Simulation summary

β-Si3N4 (P63/m), interstitial P, charge +2, 1 unpaired electron | PBEsol | nearest-neighbor P–N distance: 1.94 angstrom | P–N stretching force constant for the nearest N atom: 2.4 eV/Å² | 2nd shortest P-N interatomic distance around P: 1.95 angstrom | k_stretch(P–N) for the 2nd closest N atom to P: 2.7 eV/Å²